Calculated properties

Crystal & Symmetry & System & Theory & Remark & Result \\
\hline
monoclinic hafnium(IV) oxide & #14 & W incorporated on the Hf sublattice (W_Hf) & HSE & spin-orbit coupling matters here, and is left out; less sure for a partly filled d or f shell; a charge may not be stable; the host's gap may be too narrow & ε(-3/-4) − Ev 5.65 eV; Ec − ε(-3/-4) 0.07 eV \\
ordered Hf0.5Zr0.5O2 & #4 & Ag incorporated on the Zr sublattice (Ag_Zr), ordered alloy & G0W0 from r2SCAN + r2SCAN relaxation energies & less sure for a partly filled d or f shell; the host's gap may be too narrow; not converged with the cell's size; not checked against measurements & ε(+1/0) − Ev 0.81 eV; ε(0/-1) − Ev 1.11 eV; ε(-1/-2) − Ev 1.83 eV; ε(-2/-3) − Ev 2.88 eV \\